Formula, System, Functional, Remark, Neutral Hf removal energy at frozen geometry [eV]
"hydroxylated monoclinic HfO2(001), with 7.6 bridging OH per nm²", "recoil ejection of Hf from the surface, kick along the outward normal to the Hf atom, which has 6 Hf-O bonds to the surface and lies 1.70 Å below the highest atom, 1.06 nm² cell at 0 K", HSE06 on r2SCAN geometries, not checked against measurements, 24.86